First-principles data

DFT (r2SCAN) predicts that a Co-for-Fe substitution (Co$_\text{Fe}$) in orthorhombic MnFeGe (Pmmn, orthorhombic) (1-in-8 replacement) has a density of states within about 0.4 eV of the Fermi level of 0.497 states/eV per atom, a spin polarisation near the Fermi level of -33.59 %, a net spin moment of the cell of 43.56 μB and a largest spin moment on one atom of 3.402 μB.